Calculated properties

Within PBEsol ΔSCF on r2SCAN+rVV10 geometries, a surface Zr atom (bonded to 6 O, and to Cl of the adsorbate; 1.6 Å below the adsorbate-free surface's top heavy atom) beside the adsorbed product of the step O-HfCl3* + H2O → O-HfCl2(OH)* + HCl (earlier: HfCl4 binds at O-H and loses Cl as HCl) on hydroxylated monoclinic ZrO₂(1̄11) surface (4.5 bridging OH/nm²) (θ = 0.75 nm⁻²) (remark: its lab check passed, but had no case like this; the product may have lower forms; less sure for a transition metal in a compound) is found to have a Zr 3d5/2 core-level shift with respect to the substrate line of -0.15 eV. A Zr atom (bonded to 4 F, and to 2 O of the surface) of intact adsorbed ZrF4 on hydroxylated α-cristobalite SiO₂(101) (single silanols, 4.9 OH/nm²) (θ = 0.61 nm⁻²) was studied in r2SCAN ΔSCF on r2SCAN+rVV10 geometries (remark: not checked against measurements; less sure for a transition metal in a compound), where its ΔBE(Zr 3d5/2) vs. gas-phase ZrF₄ (reference Zr bonded to 4 F) equals -1.41 eV, its initial-state contribution to the zirconium 3d5/2 chemical shift from zirconium with 4 bonded fluorine neighbours in ZrF₄ vapour equals -0.38 eV and its Zr 3d5/2 final-state shift (screening part only) vs. Zr bonded to 4 F in ZrF₄(g) equals -1.03 eV.